Calculated properties

According to BEEF-vdW on rev-vdW-DF2 geometries, an ordered monolayer of the alcohol C12H26O (R-OH → RO* + H*, R = dodecyl, H* on a surface anion) on bare RuO2(110) (2.55 molecules per nm², 1 per cell) (remark: not checked against measurements; r2SCAN+rVV10's magnetism here may be an artefact; without spin, though the layer may be magnetic) has an energy change per molecule on reaction of the gas with the uncoated surface (negative if energy is released) of -2.08 eV. At the binary-encounter-Bethe (BEB) theory on G0W0 levels//ωB97X-D3(BJ) level, gaseous Hf(OMe)4(PMe3) (name: tetramethoxo(trimethylphosphine)hafnium) (remark: not checked against measurements) shows a maximum total ionisation cross section by electron impact of 38.8 Å² and an E(σ_max) for electron-impact ionization of 76 eV. At the PBEsol on HSE06 geometries level, a rhodium atom occupying an aluminum lattice site (Rh_Al) in sapphire (alumina) (charge -1, spin 1/2, about C1 symmetry, nucleus: O with 3 Al at 1.77 to 1.89 Å and 1 Rh at 2.16 Å, 2.16 Å from the atom with the most spin) shows a ¹⁷O isotropic hyperfine coupling constant of -75.1 MHz, a ¹⁷O anisotropic HFCC A_aniso (A∥ = A_iso + 2A_aniso) of -15.2 MHz, a ¹⁷O quadrupole coupling constant of 2.01 MHz and a net spin within the atom's Voronoi cell of 0.095 electrons. At the level of a mean-field microkinetic model on r²SCAN+rVV10//rev-vdW-DF2 (worse than guessing on published processes), thermal ALD of NiAl on Al/Ni-terminated NiAl(110) from Ni(iPr-amd)2, then Al(N(CH3)2)3, then H2 (doses: 10 Pa for 2 s then 100 Pa for 10 s then 100 Pa for 10 s, with 5 s purges, iPr-amd: N,N'-diisopropylacetamidinate) (remark: this model missed its lab check; the precursor already loosens a ligand as it lands; the model has no sink for the precursor's carbon, so any that stays limits growth; no growth of NiAl, with solid AlN favoured; that may be false, as this functional puts deposition too far uphill) shows a net number of Al atoms deposited per unit area per cycle at 100 °C of 0.00 atoms/nm² and a net number of Ni atoms deposited per unit area per cycle at 100 °C of 0.00 atoms/nm². At the LAK on r²SCAN geometries level, an O atom (bonded to 2 In and 1 Zn; 3.90 Å from the defect) at an O vacancy with one H 2.6 Å away (charge -1; as H on metal; the missing O was bonded to 2 In and 1 Zn; the metals nearest to the vacant site are Zn at 1.7 Å, In at 1.7 Å, In at 1.9 Å, In at 3.2 Å and Zn at 3.7 Å) in amorphous In-Zn oxide (In:Zn = 1:2) (remark: such values missed their lab check; a learned potential made the glass; metals trap two of the electrons, and in HSE06 such forms are almost never as stable as charge +1) shows a ¹⁷O quadrupolar coupling constant C_Q of 2.84 MHz. According to r²SCAN-D4//ωB97X-D3(BJ), the gas-phase protolysis Pt(CH3)2CpF + HF → Pt(CH3)CpF2 + CH4 (remark: the same calculation in ωB97M-V missed its lab check on activation energies; part of the path wasn't followed, so the barrier may be higher) has a H(TS) − H(separated reactants) at 298 K on the singlet (S = 0) surface of 119.9 kJ/mol. At the PBEsol + defect scattering theory level, the vacancy–oxygen complex (Vac_Al–O_i) in Al8Mo3 (space group C2/m) (Al vacancy on Wyckoff 4i, NN Mo at 2.55 Å, β = 101°) (remark: not checked against measurements; only the initial slope, as a whole at.% may add far less; may not be converged with the cell's size) shows a direction-averaged residual resistivity per atomic percent in the dilute limit of 3740 μΩ cm per at.%. At the r²SCAN level, a Zn atom (neighbours O at 1.94, 1.94, 1.97 and 1.99 Å; nearest metal Zn at 2.94 Å; 3.94 Å from the defect) at an O vacancy (charge +2; the missing O was bonded to 4 In; nearest metals In at 2.4 Å, In at 2.4 Å, In at 2.7 Å, In at 2.9 Å and Zn at 3.6 Å) in In-Zn-O in the amorphous phase (In:Zn at. ratio 2:1) (remark: not checked against measurements; a learned potential made the glass; without the cell's charged background, about 0.2 eV higher per unit of positive charge; with the core hole its sign may differ) shows an initial-state Zn 1s core-level shift (CLS) from the mean Zn binding energy in the defect-free film of 0.15 eV and an initial-state Zn 1s core-level binding energy shift relative to the same atom in the defect-free structure of 0.37 eV.